Calculated properties

1. CdI₃ (C2): PET-OMat-S+D3(BJ) (machine-learned potential) (remark: doubtful: it relaxed to a cell whose proportions differ from the given one's by over 8%) ΔE_f -0.74 eV/atom
2. Y₃AlN (Pm3̄m): LDA ΔE_f -1.13 eV/atom
3. Ti3Ir2CoAl3 (P-62m): r²SCAN ΔE_f -0.81 eV/atom
4. MgCd₃OTe₃ (Pm): r²SCAN ΔE_f -0.74 eV/atom
5. MnHfF6 (R-3): PBEsol ΔE_f -3.21 eV/atom
6. MgRu₂Ge₂ (I4/mmm): PBEsol ΔE_f -0.23 eV/atom
7. Ta₂MoAsP₂ (Amm2): PBEsol ΔE_f -0.78 eV/atom
8. HfTiMoPt (P4mm): LDA (remark: doubtful: it includes the strain energy of another functional's geometry) ΔE_f -0.59 eV/atom
9. Hf₂V₂CN₃ (Cmmm): r2SCAN+rVV10 ΔE_f -1.40 eV/atom
10. LuIn₃O₄F₄ (P1): r²SCAN ΔE_f -2.73 eV/atom
11. CsScS₂ (R3̄m): PBEsol ΔE_f -1.78 eV/atom
12. YIn₂Al (P4/mmm): PBEsol ΔE_f -0.44 eV/atom